{"formula": "amorphous Si3N4 with 4.3 NH2 and 4.3 NH per nm²", "case": "etch step (*N)SiF3 + HF(g) + H2O(g) → *NH + H2O(g) + SiF4(g) (HF breaking the last Si-N back bond, with H2O as the proton's relay; once the site has reacted with 2 HF; the site also has a dative bond to *NH2), at the Si that starts bonded to F at 1.61, F at 1.61, F at 1.63, N at 1.72 and N at 2.15 Å, whose 1.72 Å bond breaks, 1.16 nm² cell", "xc": "HSE06-D3(BJ)//r²SCAN+rVV10", "remark": "one patch of a glass that a learned potential made; one site of one small amorphous model; the surface is metastable, as it has a lower form", "theoretical HOMO–LUMO gap of the thin slab before the step, including surface states [eV]": 4.64, "vacuum-referenced highest occupied eigenvalue of the slab prior to the step [eV]": -5.59, "vacuum-referenced lowest unoccupied eigenvalue of the slab prior to the step [eV]": -0.95}